Simulation summary

Formula & Space group & Method & Density of states within about 0.2 eV of the Fermi level [states/eV per atom] & Mean Fermi velocity [10⁵ m/s] & Drude plasma energy (mean over directions) [eV] & Resistivity times mean free path, ρλ (mean over directions) [10⁻¹⁶ Ω m²] \\
\hline
BiInAg & Imm2 & DFT (PBEsol) & 0.417 & 9.960 & 7.426 & 10.30 \\